Crystal  Space group  System  Functional  Vacuum work function [eV]
SrSc2HfGe2(100)  #107  8.5 Å thick film  DFT-LDA  2.82
hexagonal antiperovskite NaBa3N(11-20)  -  16.7 Å thick film  r²SCAN+D3(BJ)  2.56